DFT results

crystal, space group, system, functional, remark, result
orthorhombic GeCl2F2, No. 43, -, r2SCAN+D3(BJ), -, formation energy -1.81 eV per atom
orthorhombic LaHfNO2, No. 51, under 5 GPa, r2SCAN meta-GGA, -, lattice constant a 5.873 Å; b lattice parameter 3.941 Å; cell parameter along the c axis 5.897 Å; density 8.843 g/cm^3; mean distance to the closest neighbouring atom 2.134 Å; minimum first-shell distance around N 2.037 Å
trigonal Ga5AlB2N8, No. 156, -, CAM-B3LYP, -, calculated band gap E_g 7.19 eV
RuCuAl4, C2/m, -, MN15-L, -, density of states within about 0.2 eV of the Fermi energy 0.195 states/eV per atom
tetragonal Ti2WP2, No. 127, at the lattice parameters of Ti2WB2, vdW-DF2, -, density of states within about 0.2 eV of the Fermi energy 0.535 states/eV per atom
triclinic C9H9ClN2O2, No. 2, -, HSE06+D3(BJ), -, calculated smallest direct gap 3.581 eV; harmonic mean of the directional hole effective masses 3.019 mₑ
L12 TaCo3, -, sheared by +1.5% between the [001] and [110] axes, PBEsol+DMFT, -, largest persistent d-electron local moment in the paramagnet 0.217 μ_B; maximum short-time (τ = 0) d-shell moment 1.438 μ_B; quasiparticle mass enhancement 1.482
FeNiHf2O6, R3, -, SCAN, doubtful: it includes the strain energy of another functional's geometry, formation energy -2.75 eV per atom